Be4As2S (space group I-4m2)
functional: r²SCAN+rVV10
cell volume per atom: 15 Å^3/atom

Pt2Ga2Te5 (space group P-3m1)
functional: r²SCAN+rVV10
E_f: -0.4 eV atom⁻¹

CaI₂ (space group P4₂/mnm, tetragonal)
functional: r²SCAN+rVV10
cell volume per atom: 42 Å^3/atom

beta-NaAlO₂
functional: r²SCAN+rVV10
magnetization M: 0.0 μ_B/atom

NaBa₂Fe₃O₇ (space group P-42₁m, tetragonal)
functional: r²SCAN+U
E_f: -2.1 eV atom⁻¹

Ag₃GaI₄ (space group Cm, monoclinic), compare: mixture
functional: RPBE against the same mixture relaxed again
RPBE formation energy with respect to the mixture of competing phases: 64 meV per atom

Pu₅AgHg₂ (space group I4/mcm, tetragonal)
functional: r²SCAN
volumetric mass density: 13.30 g cm⁻³
energy relative to competing phases: 28 meV per atom
cohesive energy Ec: 2.69 eV atom⁻¹
Fermi-level density of states: 1.50 per eV per atom

YPd3Bi3 (space group Pmm2)
functional: r²SCAN+rVV10
E_f: -0.5 eV atom⁻¹